DFT results

GGA-PBEsol predicts that substitutional Mo (Rh site) at the 1/2⟨110⟩ dislocation of edge character in cubic Rh (Fm-3m) (b = 1/2⟨110⟩, line direction ⟨112⟩, slip plane (111), defect spacing of 9.3 Å along the line) has a distance between Mo and its closest neighboring atom in the bulk of 2.66 Å and a Lowdin charge of Mo, bulk of 0.25 e.

r²SCAN gives an extra Mo atom in silicon-rich hydrogenated amorphous silicon nitride (SiN:H) with 13% H (charge +3, mean over cells' lowest sites) (remark: this method missed its lab check; the glass is a bond-switching model; charge or spin leaves the guest in some cells; an electronic state is unsure) a d_min(Mo–X), X = any neighbouring atom of 1.79 Å.

GGA-PBEsol gives Mo on Ir's site at the 1/2⟨110⟩ edge dislocation in Ir (Fm-3m) (Burgers vector 1/2⟨110⟩, line along ⟨112⟩, glide plane (111), one defect per 9.4 Å of line) a distance between Mo and its closest neighboring atom in the bulk of 2.69 Å and a Lowdin charge of Mo, bulk of 0.14 e.

r²SCAN predicts that an extra Mo atom in amorphous silicon oxycarbide with 9% C and no H (charge 0, mean over cells' lowest sites) (remark: this method missed its lab check; the glass is a bond-switching model) has a d_min(Mo–X), X = any neighbouring atom of 2.04 Å.

r²SCAN predicts that an extra Mo atom in amorphous TiO2 (charge +3, mean over cells' lowest sites) (remark: this method missed its lab check; a learned potential made the glass) has a d_min(Mo–X), X = any neighbouring atom of 2.02 Å.

RPBE predicts that substitutional Mo on the Co site at a prismatic ⟨a⟩ edge dislocation in hexagonal Co (P6_3/mmc) (Burgers vector b = 1/3⟨11-20⟩, dislocation line ∥ [0001], glide plane (1-100), defect spacing along the line 8.2 Å) has a shortest interatomic distance to Mo at the core of 2.48 Å, a net charge of Mo at the dislocation core from Löwdin population analysis of -0.12 e, a Hirshfeld magnetic moment of Mo at the dislocation core of 0.56 Bohr magnetons, a distance r from the core center, most stable site of 1.4 Å and a ΔV/V (Voronoi) of its most favorable site in the clean core of 18.3 %.

r²SCAN gives Mo interstitial in a-La2O3 (q = +6, ensemble mean over amorphous models, lowest-energy site in each) (remark: this method missed its lab check; a learned potential made the glass) a d_min(Mo–X), X = any neighbouring atom of 1.86 Å.

GGA-PBEsol gives molybdenum on the tungsten site at a pure edge dislocation with Burgers vector along ⟨100⟩ in cubic W (Im-3m) (b = ⟨100⟩, line direction ⟨011⟩, slip plane (011), defect spacing of 8.9 Å along the line) a distance between Mo and its closest neighboring atom in the bulk of 2.73 Å and a Lowdin charge of Mo, bulk of 0.15 e.